Simulation summary

α-cristobalite SiO2(101) surface with 4.9 single silanol groups per nm², band of the rock of CH3 bonded to C (mixed with the C-C stretch of CH3 bonded to C; symmetric N-C stretch of CH2 bonded to C and N; the 3rd highest in wavenumber of 7 such; one mode per cell) at the reacting site after the step O-H* + Hf(NEt2)4 → O-Hf(NEt2)3* + HNEt2, supercell cross-section 1.6 nm²
functional: rev-vdW-DF2
remark: not checked against measurements; the product may have lower forms
surface-normal component of the infrared intensity per cell: 0.4 km/mol